With optB88-vdW//rev-vdW-DF2, we obtain for the surface reaction cyclo[C(CH3)(O)CHCCCH](a) → CH3C(O)CHCCCH(a) on the Rh(100) facet (remark: the same calculation in rev-vdW-DF2 missed its lab check) an activation barrier from the adsorbed reactant of 1.08 eV.

Calculations on the decomposition of surface-bound (CH3)3CNH2 to surface-bound (CH3)3CNH and H on Mo(110) with 1.8 coadsorbed CH2CHCHCH2 per nm² (1.12 nm² surface supercell) with r2SCAN+rVV10//rev-vdW-DF2 (remark: the same calculation in rev-vdW-DF2 missed its lab check on clean surfaces' barriers; the layer has a lower arrangement that the search missed) yield an activation barrier from the adsorbed reactant of 0.67 eV and an energy of the transition state less that on the clean surface, both relative to the gas of 0.20 eV.

Calculations on the reaction SiH3CH3* → SiH2CH3* + H* on Si-terminated CoSi2(111) precovered with 2.7 Me-amd per nm² (1.49 nm² cell, Me-amd: N,N'-dimethylacetamidinate) with r2SCAN+rVV10//rev-vdW-DF2 (remark: the same calculation in rev-vdW-DF2 missed its lab check on clean surfaces' barriers; the layer rearranges into a lower form than its reference; the layer has a lower arrangement that the search missed; counts from the reactant's rearranged layer; the top may be too high, as its layer is in a higher form than the reactant's) yield an activation barrier from the adsorbed reactant of 0.62 eV.

With RPBE//rev-vdW-DF2, we obtain for the reaction Hf(HN(CH3)2)(N(CH3)2)3(NH2)* → Hf(N(CH3)2)3(NH2)* + HN(CH3)2* on Hf/N-terminated HfN(100) an activation barrier from the adsorbed reactant of 0.31 eV.

With RPBE//rev-vdW-DF2, we obtain for the reaction Ru(PhEt)(chd)* → Ru(chd)* + PhEt* on Ru(0001) precovered with 7.5 CO per nm² (1.59 nm² cell, PhEt: ethylbenzene, chd: 1,3-cyclohexadiene) (remark: DFT didn't follow the whole path; the saddle is mainly another motion than the bond's breaking; the reactant is unbound in this method, so this means little) an activation barrier from the adsorbed reactant of 1.52 eV.

With r2SCAN+rVV10//rev-vdW-DF2, we obtain for splitting of chemisorbed PH2 into adsorbed PH and a hydrogen adatom on Al-terminated Ni2Al3(10-11) (remark: the same calculation in rev-vdW-DF2 missed its lab check) an activation barrier from the adsorbed reactant of 0.99 eV.

Calculations on the reaction Ni(Me-amd)2* → Ni(CH3NC(CH3)NCH2)(Me-amd)* + H* on Al/Ni-terminated NiAl(110) precovered with 1.8 CH3CH(CH2)CH3 per nm² (1.64 nm² cell, Me-amd: N,N'-dimethylacetamidinate) with r2SCAN+rVV10//rev-vdW-DF2 (remark: the same calculation in rev-vdW-DF2 missed its lab check on clean surfaces' barriers) yield an activation barrier from the adsorbed reactant of 0.78 eV, an energy of the transition state relative to the gas-phase reactant of -2.36 eV and an energy of the transition state less that on the clean surface, both relative to the gas of 0.12 eV.

Calculations on the reaction Mo(PF3)* → Mo* + PF3* on Mo/N-terminated β-Mo2N(001) with RPBE//rev-vdW-DF2 (remark: further bonds break past the saddle) yield an activation barrier from the adsorbed reactant of 0.36 eV.

With r2SCAN+rVV10//rev-vdW-DF2, we obtain for the decomposition of adsorbed NH2 to adsorbed NH and adsorbed H on silicon-terminated tetragonal MoSi2(112) with 16.9 extra silicon atoms preadsorbed per square nanometer (1.24 nm² surface supercell) (remark: the same calculation in rev-vdW-DF2 missed its lab check on clean surfaces' barriers; the surface itself rearranges; the layer rearranges into a lower form than its reference; the layer has a lower arrangement that the search missed; counts from the reactant's rearranged layer) an activation barrier from the adsorbed reactant of 1.32 eV.

With optB88-vdW//rev-vdW-DF2, we obtain for Ir(acac)(CO)2(ads) → Ir(CH3C(O)CC(CH3)O)(CO)2(ads) + H(ads) on Ir(111) at a preadsorbed Zn coverage of 15.5 nm⁻² (1.61 nm² cell, acac: acetylacetonate) (remark: the same calculation in rev-vdW-DF2 missed its lab check on clean surfaces' barriers) an activation barrier from the adsorbed reactant of 3.00 eV and an energy of the transition state relative to the gas-phase reactant of 1.91 eV.

With rev-vdW-DF2, we obtain for decomposition of adsorbed AlH(CH3)F to adsorbed AlHF and adsorbed CH3 on Al/Ru-terminated RuAl(110) (remark: this method missed its lab check; only an estimate, as no saddle converged) an activation barrier from the adsorbed reactant of 0.13 eV and an energy of the transition state relative to the gas-phase reactant of -2.65 eV.

Calculations on SiH3CH3(ads) → SiH2CH3(ads) + H(ads) on TiSi2(111) (C54 phase, Si termination, F precoverage 15.4 nm⁻²) (1.36 nm² surface supercell) with r2SCAN+rVV10//rev-vdW-DF2 (remark: the same calculation in rev-vdW-DF2 missed its lab check on clean surfaces' barriers; the surface itself rearranges; the layer rearranges into a lower form than its reference; the layer has a lower arrangement that the search missed; counts from the reactant's rearranged layer; the top may be too high, as its layer is in a higher form than the reactant's; may include a further rebuilding of the surface) yield an activation barrier from the adsorbed reactant of 2.11 eV.

Calculations on the elementary step CH3C(CH)N* → CH2C(CH)N* + H* on the Al/Cu-terminated θ-CuAl2(101) surface with optB88-vdW//rev-vdW-DF2 (remark: the same calculation in rev-vdW-DF2 missed its lab check; the surface itself rearranges) yield an activation barrier from the adsorbed reactant of 1.32 eV.

Calculations on the reaction NH* → H* + N* on Al/Co-terminated CoAl(110) precovered with 6.6 Al(CH3) per nm² (0.91 nm² surface supercell) with r2SCAN+rVV10//rev-vdW-DF2 (remark: the same calculation in rev-vdW-DF2 missed its lab check on clean surfaces' barriers; an adsorbed state may be short-lived; the barrier may be too high, as the path starts above the reactants' lowest state; the layer rearranges into a higher form than its reference, and a lower one may exist; the slab's lower magnetic state isn't used) yield an activation barrier from the adsorbed reactant of 1.87 eV.

With optB88-vdW//rev-vdW-DF2, we obtain for the elementary step *CH2C(CH2)NH2 → *CH2C(CH2)NH + *H on the Ni/Si-terminated (010) facet of NiSi in the cell setting with b < a < c (remark: the same calculation in rev-vdW-DF2 missed its lab check) an activation barrier from the adsorbed reactant of 0.88 eV.